DFT results

V$_{5}$Mn$_{3}$ in P4/mmm by DFT (r2SCAN) => wavelength of the dip in reflectivity 460 nm, minimum reflectance of the dip 54 %